First-principles data

Formula & Method & Theoretical least direct gap [eV] \\
\hline
LiNbO3-type lead nickelate & r2SCAN+U+rVV10 & 0.49 \\